First-principles data

Calculations on a surface Ga atom (bonded to 3 As, and to O of the adsorbate; 0.5 Å below the adsorbate-free surface's top heavy atom) beside intact adsorbed H2O on pristine GaAs(110) (coverage 0.74 per nm²) with r2SCAN ΔSCF on r2SCAN+rVV10 geometries (remark: its lab check passed, but had no case like this; its calibration, in a metal, may not carry over) yield a Ga 2p3/2 core ionization energy (relative to the vacuum level of the surface with no adsorbate, calibrated using one experimental peak) of 1122.03 eV.